Calculated properties

[HSE] AgAl2Au (P-1, No. 2): enthalpy of formation = -0.2 eV atom⁻¹